Computed values

| Formula | Space group | Functional | Theoretical VBM–CBM gap [eV] |
|---|---|---|---|
| RbNa3Cu2P2 | Pm | hybrid DFT (HSE06) | 1.20 |